Q: What does rev-vdW-DF2 give for CH₃CHCHC adsorbate on Al₃Ti(110), Al-terminated?
A: The shortest bond from adsorbate C to surface Al is 1.97 Å, the shortest bond from adsorbate C to surface Ti is 2.19 Å, the longest C-C bond length within the adsorbate is 1.52 Å and the longest C-H bond length within the adsorbate is 1.11 Å.

Task: estimate the rev-vdW-DF2 result for CHOH adsorbed on Al-terminated RuAl(100).
Answer: shortest bond from adsorbate C to surface Al 1.95 Å, shortest bond from adsorbate C to surface Ru 2.33 Å, shortest bond from adsorbate O to surface Al 1.91 Å, C-H bond length within the adsorbate 1.11 Å, C-O bond length within the adsorbate 1.58 Å and O-H bond length within the adsorbate 0.98 Å

Task: estimate the rev-vdW-DF2 result for cyclo[CCHCHCHCH]/θ-CuAl₂(001) (Al-terminated).
Answer: shortest bond from adsorbate C to surface Al 1.99 Å, longest C-C bond length within the adsorbate 1.45 Å and longest C-H bond length within the adsorbate 1.10 Å

Q: What does rev-vdW-DF2 give for Al(C2H5)3Cl adsorbed on Al-terminated Al3Ta(110)?
A: The shortest bond from adsorbate C to surface Al is 2.54 Å, the shortest bond from adsorbate Cl to surface Al is 2.36 Å, the longest Al-C bond length within the adsorbate is 2.03 Å, the longest C-C bond length within the adsorbate is 1.54 Å and the Al-Cl bond length within the adsorbate is 2.40 Å.